Computed values

Y6P5Br in C2/m, #12 by r²SCAN -> interband ε2 (0.5 eV) 6.0, interband ε2 (0.75 eV) 3.3, interband ε2 (1 eV) 2.3, interband ε2 (1.25 eV) 1.4, interband ε2 (1.5 eV) 0.95, interband ε2 (2 eV) 2.1